DFT results

[DFT (PBEsol)] SnSe, sheet: ionization potential = 4.18 eV
[DFT (PBEsol)] AgBiAsI in R3m, (112̄0) slab, 10.4 Å thick layer (remark: doubtful: the cells may differ in a second way, such as a distortion that only some of them made, so their differences needn't come from the stated change): ionization potential = 5.18 eV